HSE predicts that Rb2NiAs2 in Cmcm has a calculated band gap Eg of 1.55 eV.

HSE06+D3 gives tetragonal SiS2 in I-42d a calculated band gap Eg of 3.83 eV.

HSE predicts that CsNa3Ga4Sb16 in P21/m has a calculated band gap Eg of 0.74 eV.

HSE predicts that SmAcBe2O5 in C2 (remark: 4f levels left out) has a calculated band gap Eg of 5.36 eV.

DD-r2SCANH with spin-orbit coupling gives B3 AlSb a calculated band gap Eg of 1.68 eV. As measured, it has a band gap of 1.62 eV (300 K).

HSE06+D3 gives Bi2 Li6 Sb1 Y1 in R3m, no. 160 (remark: without spin-orbit coupling) a calculated band gap Eg of 0.18 eV.

DD-r2SCANH with spin-orbit coupling predicts that In4 Mg1 P4 Te1 in Imm2, no. 44 has a calculated band gap Eg of 1.74 eV.

r2SCAN+rVV10 gives Cd3 I2 P1 in P-3m1, no. 164 a calculated band gap Eg of 0.28 eV.

r²SCAN predicts that RbNaMgBr3Cl in Pmc21 has a calculated band gap Eg of 4.65 eV.

r²SCAN gives Sr2AgHgCdV3O12 in Ibca a calculated band gap Eg of 2.36 eV.

HSE predicts that Cs2RbBiTe3 in P213 has a calculated band gap Eg of 2.12 eV.

r²SCAN gives Ca4 Dy1 O5 in R-3m, no. 166 (remark: 4f levels left out) a calculated band gap Eg of 0.00 eV.

HSE gives Co1 Sn1 Zn2 in P42/mnm, no. 136 a calculated band gap Eg of 0.00 eV.

r²SCAN gives Pd3In2S2 in R-3m a calculated band gap Eg of 0.00 eV.

HSE gives B1 Cu1 Se3 Sr1 in P63/m, no. 176 a calculated band gap Eg of 2.83 eV.

an optimally tuned hybrid predicts that ordered Sc0.125Al0.875N in P3m1, no. 156 has a calculated band gap Eg of 5.97 eV.